Calculated properties

formula	system	method	remark	shift of the vacuum level from the unmodified surface (against the potential deep in the slab) [eV]
otherwise clean, siloxane-terminated (0001) surface of α-quartz SiO2 at an adsorbed HF coverage of 1.4 nm⁻²	periodic surface cell, 1.44 nm² in area	HSE06//r2SCAN+rVV10	a rebuilt layer, which a real surface needn't reach	-0.03
initially clean Ge(100)-p(2×2) with buckled dimers after adsorption of 9.4 F atoms per nm²	periodic surface cell, 1.28 nm² in area	r2SCAN+rVV10	a rebuilt layer, which a real surface needn't reach; this method missed its lab check on level shifts	2.32
Si(111):H, one H on each top Si atom, after substituting Br for 5.2 H per nm²	periodic surface cell, 1.15 nm² in area	r2SCAN+rVV10	this method missed its lab check on level shifts	0.70
amorphous HfO2 with 6.7 OH/nm² after adsorption of 0.8 HF/nm²	periodic surface cell, 1.20 nm² in area	rev-vdW-DF2//r2SCAN+rVV10	a rebuilt layer, which a real surface needn't reach; one patch of a glass that a learned potential made	-0.14
surface obtained from clean α-Al2O3(0001) by exchanging 0.7 O/nm² for 2 Br apiece	periodic surface cell, 1.37 nm² in area	r2SCAN+rVV10	-	1.27
fluorinated (111) surface of bixbyite In2O3 with 3.4 bridging F atoms per nm², following adsorption of 3.4 HF per nm²	periodic surface cell, 1.78 nm² in area	rev-vdW-DF2//r2SCAN+rVV10	a rebuilt layer, which a real surface needn't reach	0.15
monolayer MoS2, after adsorbing 5.7 O per nm²	1.40 nm² cell	RPBE//r2SCAN+rVV10	a rebuilt layer, which a real surface needn't reach	1.70
initially pristine (10-10) surface of β-Si3N4 in which 1.5 nitrogen atoms per nm² have each been exchanged for 3 Cl	periodic surface cell, 1.32 nm² in area	r2SCAN+rVV10	a rebuilt layer, which a real surface needn't reach	-0.08
initially bare wurtzite ZnO(10-10), after replacing 3.0 O per nm² by 2 Br each	1.34 nm² cell	RPBE//r2SCAN+rVV10	a rebuilt layer, which a real surface needn't reach	0.62
rearranged form of bare β-Ga2O3(010), after replacing 5.1 O per nm² by S	periodic surface cell, 1.37 nm² in area	r2SCAN+rVV10	-	0.14
initially bare amorphous InGaZnO4, after replacing 6.0 O per nm² by 2 Br each	1.16 nm² cell	rev-vdW-DF2//r2SCAN+rVV10	a rebuilt layer, which a real surface needn't reach; one patch of a glass that a learned potential made	0.51
2×1 dimer-reconstructed (100) face of Si0.5Ge0.5, with one Cl bonded to each dimer atom, once it has adsorbed 3.3 × 10¹⁴ O cm⁻²	periodic surface cell, 1.23 nm² in area	HSE06//r2SCAN+rVV10	a rebuilt layer, which a real surface needn't reach; one random arrangement of the alloy; r2SCAN+rVV10 missed its lab check on level shifts	0.01